Sr3Li (Fm-3m)
functional: DFT-PBE
calculated E_gap: 0.0 eV

ordered AlAs0.5Sb0.5 (R3m, rhombohedral), (11-20) surface plane, film thickness 12.7 Å
functional: DFT-PBE
calculated E_gap: 0.8 eV

WMoO4 (Cm), sheet, 1 layer
functional: HSE06@PBE
calculated E_gap: 1.9 eV

GeSi2N4 (P2_1/m, monoclinic)
functional: PBE0@PBE
calculated E_gap: 5.9 eV